Calculated properties

## alpha-Al2O3 (R-3c), Hf on Al's site next to Si on Al's site, charge +1, spin 1/2, about C3 symmetry, nucleus: Al with 6 O at 1.81 to 2.01 Å, 3.8 Å from the atom with the most spin, mean of 3 alike
r2SCAN on HSE06 geometries results
remark: this charge is never the stable one; the isotropic part lacks core polarization
isotropic ²⁷Al HFCC: 9.81 MHz
axial part b of the aluminum-27 hyperfine interaction (A∥ = A<sub>iso</sub> + 2b): 0.91 MHz

## AlN, scandium–germanium complex (Sc<sub>Al</sub>–Ge<sub>Al</sub>), charge 0, spin 1/2, about C1 symmetry, nucleus: Al with 4 N at 1.88 to 1.90 Å, 5.23 Å from the atom with the most spin
r2SCAN on HSE06 geometries results
remark: this charge is never the stable one; rough, as it's sensitive to the k-mesh; the isotropic part lacks core polarization
isotropic ²⁷Al HFCC: 17.9 MHz
axial part b of the aluminum-27 hyperfine interaction (A∥ = A<sub>iso</sub> + 2b): 0.68 MHz